Computed values

Ca₂NiIr₃Ge₄ [P4̄m2] by r²SCAN → E_f -0.6 eV atom⁻¹
CuNi2SbO6 [R3] by HSE06 → magnitude of the largest Ni magnetic moment within atomic spheres 1.70 Bohr magnetons, magnitude of the largest Cu magnetic moment within atomic spheres 1.06 Bohr magnetons, magnitude of the largest O magnetic moment within atomic spheres 0.18 Bohr magnetons
Li2ZnGeO4 [Pmn21] by r²SCAN → dE_g/dP 31.6 meV/GPa, calculated band gap volume deformation potential -2.97 eV, calculated volume deformation potential of the minimum direct band gap -2.97 eV, hydrostatic bulk modulus 94.1 GPa
ordered V₃Sn₀.₇₅Ge₀.₂₅ [Pmmm] by r²SCAN → shortest V–V distance 2.28 Å, dNN(V–Ge) 2.62 Å, dNN(V–Sn) 2.75 Å